Computed values

At the PBE0-D3(BJ)/SMD//B3LYP-D4 level, the aqueous cleavage of the Si-N bond of Si(NH2)3-N(SiH3)2 (a cluster model of silicon nitride) by water (helped by ethylenediamine) (3 further explicit waters, etchant at 1 mol/L, an alternative to the lowest path found, associative path) (remark: this method missed its lab check; ωB97M-V's Si-N barriers are far below those from measured etch rates) shows a Gibbs energy of activation at 25 °C taken as the largest increase from the reactants or any preceding minimum of 85.6 kJ mol⁻¹.

At the ωB97M-V/SMD//B3LYP-D4 level, the Ge(GeH3)F2-H + H2O2 reaction (Ge–H oxidation, aqueous, Ge cluster model) (3 further explicit waters, etchant at 1 mol/L, an alternative to the lowest path found, one-step oxidation) (remark: this method missed its lab check; a closed shell was kept, though an open one is lower; probably too high, as this functional overestimates saddles with a long O-O bond; ωB97M-V's barriers for Ge and SiGe are far above those from measured etch rates) shows a Gibbs energy of activation at 25 °C taken as the largest increase from the reactants or any preceding minimum of 176.0 kJ mol⁻¹.

At the PBE0-D3(BJ)/SMD//B3LYP-D4 level, the Si-O bond-breaking step in wet etching of SiO2 (modeled by the SiF3-OSi(OSiH3)3 cluster) by liquid water (3 further explicit waters, in pure water, associative path) (remark: this method missed its lab check) shows a Gibbs energy of activation at 25 °C taken as the largest increase from the reactants or any preceding minimum of 38.2 kJ mol⁻¹ and a log10 of the Eyring rate constant per bond (s⁻¹) in pure water at 25 °C of 6.1.

According to LC-ωPBE-D3(BJ)/SMD//B3LYP-D4, the aqueous cleavage of the Si-O bond of Si-OH at a corner of the cube Si8O12, whose other corners bear H (a cluster model of SiO2) by HF with H3O⁺ (3 further explicit waters, etchant at 1 mol/L, its parts already together, associative path) (remark: this method missed its lab check) has a Gibbs energy of activation at 25 °C taken as the largest increase from the reactants or any preceding minimum of 71.5 kJ mol⁻¹ and a common logarithm of the transition-state theory (TST) rate per bond per second with 1 molar pre-associated etchant at 25 °C of 0.3.

At the ωB97M-V/SMD//B3LYP-D4 level, the aqueous cleavage of the Si-O bond of Si(CH3)2-O in the ring Si(CH3)2O(SiH2O)2 (a cluster model of a low-k organosilicate) by water (helped by H3PO4) (3 further explicit waters, etchant at 1 mol/L, direct path with no adduct) (remark: this method missed its lab check) shows a Gibbs energy of activation at 25 °C taken as the largest increase from the reactants or any preceding minimum of 93.2 kJ mol⁻¹, a log10 of the reaction rate per bond in 1/s from the Eyring equation at 25 °C with 1 M etchant of -3.5 and a log10 of the bimolecular Eyring rate constant per bond (L mol⁻¹ s⁻¹, 25 °C, dilute limit) of -3.5.

According to ωB97M-V/C-PCM//B3LYP-D4, the Ge–H bond-breaking reaction of GeH(SiH3)F–H, a cluster model for SiGe, with OH⁻(aq) (3 further explicit waters, etchant at 1 mol/L, an alternative to the lowest path found, associative path) (remark: this method missed its lab check; rough, as a constrained structure stands in for a saddle; ωB97M-V's barriers for Ge and SiGe are far above those from measured etch rates) has a Gibbs energy of activation at 25 °C taken as the largest increase from the reactants or any preceding minimum of 103.2 kJ mol⁻¹.

At the ωB97M-V/C-PCM//B3LYP-D4 level, the aqueous cleavage of the Ge-Sn bond of Ge(OH)3-SnH3 (a cluster model of GeSn) by water (3 further explicit waters, in pure water, associative path) (remark: this method missed its lab check) shows a Gibbs energy of activation at 25 °C taken as the largest increase from the reactants or any preceding minimum of 135.1 kJ mol⁻¹ and a log10 of the Eyring rate constant per bond (s⁻¹) in pure water at 25 °C of -10.9.

At the ωB97M-V/C-PCM//B3LYP-D4 level, the oxidation of the Si–Sn bond in the SiGeSn cluster model SiF3-SnH3 by HO2⁻ in water (3 further explicit waters, etchant at 1 mol/L, an alternative to the lowest path found, multistep oxidation) (remark: this method missed its lab check; rough, as a constrained structure stands in for a saddle) shows a Gibbs energy of activation at 25 °C taken as the largest increase from the reactants or any preceding minimum of 48.1 kJ mol⁻¹.

At the PBE0-D3(BJ)/SMD//B3LYP-D4 level, HF-induced Si–H bond breaking in the SiGe model cluster SiH2(GeH3)–H in water (3 further explicit waters, etchant at 1 mol/L, associative path) (remark: this method missed its lab check) shows a Gibbs energy of activation at 25 °C taken as the largest increase from the reactants or any preceding minimum of 76.7 kJ mol⁻¹ and a log10 of the reaction rate per bond in 1/s from the Eyring equation at 25 °C with 1 M etchant of -0.6.

According to LC-ωPBE-D3(BJ)/SMD//B3LYP-D4, the aqueous cleavage of the Si-O bond of SiH2(OSiH3)-OSiH3 (a cluster model of hydrogen silsesquioxane) by water (helped by H3PO4) (3 further explicit waters, etchant at 1 mol/L, associative path) (remark: this method missed its lab check) has a Gibbs energy of activation at 25 °C taken as the largest increase from the reactants or any preceding minimum of 71.9 kJ mol⁻¹ and a log10 of the reaction rate per bond in 1/s from the Eyring equation at 25 °C with 1 M etchant of 0.2.

According to PBE0-D3(BJ)/SMD//B3LYP-D4, the aqueous cleavage of the In-O bond of In(OH)2(H2O)-OZn(OH)(H2O)2 (a cluster model of an oxide of In, Ga, Zn or Sn, such as IGZO or ITO) by F⁻ (3 further explicit waters, etchant at 1 mol/L, a path on which the metal first binds the new group) (remark: this method missed its lab check; the metal has fewer neighbors than in many solids, so may react far more easily than its film; the metal may hold too few waters; ωB97M-V's barriers on metals are below measured ones; forms with a further bridge, which can be much lower, were left out) has a Gibbs energy of activation at 25 °C taken as the largest increase from the reactants or any preceding minimum of 30.3 kJ mol⁻¹ and a log10 of the reaction rate per bond in 1/s from the Eyring equation at 25 °C with 1 M etchant of 7.5.

According to r²SCAN-D4/SMD//B3LYP-D4, the aqueous cleavage of the Si-O bond of Si(C3H7)(OH)2-OSiH3 (a cluster model of a low-k film or a silane's monolayer) by HF (3 further explicit waters, etchant at 1 mol/L, associative path) (remark: this method missed its lab check) has a Gibbs energy of activation at 25 °C taken as the largest increase from the reactants or any preceding minimum of 59.5 kJ mol⁻¹ and a log10 of the reaction rate per bond in 1/s from the Eyring equation at 25 °C with 1 M etchant of 2.4.

According to LC-ωPBE-D3(BJ)/SMD//B3LYP-D4, H2F3⁻ attack on a Ge(SiH3)(OH)2-SiH3 cluster representing SiGe with Ge–Si bond rupture in aqueous medium (3 further explicit waters, etchant at 1 mol/L, an alternative to the lowest path found, associative path) (remark: this method missed its lab check; ωB97M-V's barriers for Ge and SiGe are far above those from measured etch rates) has a Gibbs energy of activation at 25 °C taken as the largest increase from the reactants or any preceding minimum of 159.4 kJ mol⁻¹.

According to PBE0-D3(BJ)/SMD//B3LYP-D4, the hydrolysis of the Si–H bond of the silicon cluster model Si(SiH3)F2-H in water (3 further explicit waters, in pure water, an alternative to the lowest path found, associative path) (remark: this method missed its lab check) has a Gibbs energy of activation at 25 °C taken as the largest increase from the reactants or any preceding minimum of 57.9 kJ mol⁻¹.

According to LC-ωPBE-D3(BJ)/SMD//B3LYP-D4, the aqueous cleavage of the Si-Ge bond of Si(GeH3)3-GeH3 (a cluster model of SiGe) by HF2⁻ (3 further explicit waters, etchant at 1 mol/L, associative path) (remark: this method missed its lab check; ωB97M-V's barriers for Ge and SiGe are far above those from measured etch rates) has a Gibbs energy of activation at 25 °C taken as the largest increase from the reactants or any preceding minimum of 124.5 kJ mol⁻¹ and a log10 of the reaction rate per bond in 1/s from the Eyring equation at 25 °C with 1 M etchant of -9.0.

According to LC-ωPBE-D3(BJ)/SMD//B3LYP-D4, the aqueous cleavage of the In-N bond of In(OH)2(H2O)-NHIn(OH)2(H2O) (a cluster model of InN) by acid hydrolysis with H3O⁺ (3 further explicit waters, etchant at 1 mol/L, hydrolysis) (remark: this method missed its lab check; the metal has fewer neighbors than in many solids, so may react far more easily than its film; the metal may hold too few waters; ωB97M-V's barriers on metals are below measured ones; forms with a further bridge, which can be much lower, were left out) has a Gibbs energy of activation at 25 °C taken as the largest increase from the reactants or any preceding minimum of 78.5 kJ mol⁻¹ and a log10 of the reaction rate per bond in 1/s from the Eyring equation at 25 °C with 1 M etchant of -1.0.